Task: estimate the PW6B95-D3(BJ)//ωB97X-D3(BJ) result for the oxidative addition reaction [Cu(acac)] + CH$_{4}$ → [CuH(acac)(CH$_{3}$)] in the gas phase (acac: acetylacetonate) (remark: the same calculation in ωB97M-V missed its lab check on transition metals' reaction enthalpies; a species has a lower, rearranged form; a species is a high-lying triplet, not what would really form).
Answer: 298 K reaction enthalpy 258.7 kJ/mol

Task: estimate the r2SCAN-D4//ωB97X-D3(BJ) result for the gas-phase ligand metathesis Zr(N(CH$_{3}$)$_{2}$)4 + Si$_{2}$H$_{6}$ → ZrH(N(CH$_{3}$)$_{2}$)3 + CH$_{3}$N(CH$_{3}$)SiH$_{2}$SiH$_{3}$ (remark: not checked against measurements).
Answer: 298 K reaction enthalpy 57.8 kJ/mol

Task: estimate the PW6B95-D3(BJ)//ωB97X-D3(BJ) result for the gas-phase protonolysis Ta(N(CH$_{3}$)$_{2}$)5 + H$_{2}$O$_{2}$ → Ta(N(CH$_{3}$)$_{2}$)4(OOH) + HN(CH$_{3}$)$_{2}$ (remark: the same calculation in ωB97M-V missed its lab check on transition metals' reaction enthalpies).
Answer: 298 K reaction enthalpy -69.4 kJ/mol

Q: What does ωB97M-V//ωB97X-D3(BJ) give for the gas-phase ligand exchange Ru(acac)2(CO)2 + AlCl3 → Ru(acac)Cl(CO)2 + Al(acac)Cl2 (acac: acetylacetonate) (remark: not checked against measurements)?
A: The 298 K reaction enthalpy is -67.6 kJ/mol, the molar Gibbs energy change on reaction at 100 °C and a pressure of 1 bar is -77.3 kJ/mol, the molar Gibbs energy change on reaction at 200 °C and a pressure of 1 bar is -80.1 kJ/mol, the molar Gibbs energy change on reaction at 300 °C and a pressure of 1 bar is -82.9 kJ/mol and the molar Gibbs energy change on reaction at 400 °C and a pressure of 1 bar is -85.8 kJ/mol.